Formula, Space group, Case, Functional, Remark, Result
"aqueous conversion of [Cu(CN)2(H2O)]⁻ (T-shaped, singlet, ligand bound by 2 C) to [Cu(CN)2]⁻ (linear, singlet, ligand bound by 2 C)", -, "balanced by liquid water; ligand, in any protonation state: cyanide", PBE0-D3(BJ)/SMD//B3LYP-D4 with no outer waters, not checked against measurements, change in standard Gibbs free energy at 25 °C -7.0 kJ/mol
the reaction SiH4* → SiH3* + H* on Si-terminated tetragonal MoSi2(112) precovered with 6.5 Br per nm², -, 1.24 nm² cell, harmonic transition-state theory on optB88-vdW//rev-vdW-DF2, "the same calculation in rev-vdW-DF2 missed its lab check on clean surfaces' barriers; the layer has a lower arrangement that the search missed; the surface itself rearranges; the layer rearranges into a higher form than its reference, and a lower one may exist", "log10 of the reactive sticking coefficient at 300 °C, neglecting site blocking by the layer -6.6"
α-aluminium oxide, -, "rhodium at the aluminum position (Rh_Al), charge +2, spin 1, about C1 symmetry, nucleus: Rh with 6 O at 1.84 to 1.98 Å, part of the defect and with the most spin", r2SCAN on HSE06 geometries, "transition-metal guests' couplings missed their lab check; the orbital term is left out, and may be large", isotropic ¹⁰³Rh hyperfine coupling a 33.1 MHz; anisotropic ¹⁰³Rh hyperfine constant b (A∥ = a + 2b) -9.33 MHz
adsorbed NH3 on Ir(111) with preadsorbed CO at 7.8 per nm², -, supercell area of 1.03 nm², optB88-vdW//rev-vdW-DF2, the same calculation in rev-vdW-DF2 missed its lab check on clean surfaces, "adsorption energy E_ads (negative = bound) -0.90 eV; change in adsorbate binding energy from the clean surface (positive = weakened, negative = strengthened) 0.37 eV"
V_O near the interfaces of SiO2 on the two polar faces of 4H-SiC, -, "3.1 Å into the amorphous SiO2 from interface 1, the Si face, (0001), of 4H-SiC against SiO2, total charge 0, reaction: Si-Si + NH3 → Si-NH2 + H-Si", r²SCAN, one path at one site in one model; the bonds that change differ from those named; an end point may not be fully relaxed; the reactants have a lower arrangement; the products have a lower arrangement; not checked against measurements, EFS − EIS -0.90 eV
single germanium vacancy near the boundary between SiO2 and (001) Si0.5Ge0.5 pseudomorphically strained to silicon, -, "d = 4.9 Å into Si0.5Ge0.5, interface 1, 2 Ge + 2 Si neighbours bonded to the site, EF at VBM of Si0.5Ge0.5, Ge reference", HSE06, one site in one model; the defect moves or rebonds away from this site; its rebonding leaves an atom further out short of a bond; not converged with the cell's size; not checked against measurements, formation energy for a defect charge of -2 3.78 eV
monoclinic hafnium dioxide, P21/c, "scandium–vacancy complex (Sc_Hf–V_O), -1 charge state, on the oxygen site with 4 hafnium neighbors between 2.14 and 2.25 Å", r²SCAN, such values missed their lab check, "ΔEB(O 1s) w.r.t. perfect bulk (initial-state approx., 1 atom, 2.1 Å from defect center) -0.39 eV; ΔEB(O 1s) w.r.t. perfect bulk (initial-state approx., 1 atom, 2.2 Å from defect center) -0.43 eV; initial-state O 1s BE shift vs. the perfect crystal (avg. of 2 atoms, 2.3 Å from defect center) -0.43 eV; ΔEB(O 1s) w.r.t. perfect bulk (initial-state approx., 1 atom, 2.9 Å from defect center) -0.12 eV; ΔEB(O 1s) w.r.t. perfect bulk (initial-state approx., 1 atom, 3.0 Å from defect center) -0.43 eV; ΔEB(O 1s) w.r.t. perfect bulk (initial-state approx., 1 atom, 3.1 Å from defect center) -0.21 eV"
ordered Hf0.5Zr0.5O2, Pc, "strontium–tungsten complex (Sr_Hf–W_Hf), polar orthorhombic phase, Hf and Zr in alternate (001) planes, charge +1, spin 1/2, about C1 symmetry, nucleus: Sr with 8 O at 2.31 to 3.04 Å, part of the defect, 2.32 Å from the atom with the most spin", HSE06, this charge is never the stable one; the isotropic part lacks core polarization, "principal HFCC A(⁸⁷Sr), smallest in magnitude -12.4 MHz; strontium-87 hyperfine tensor eigenvalue with the middle absolute value -12.5 MHz; ⁸⁷Sr principal hyperfine coupling constant of largest magnitude -33.1 MHz"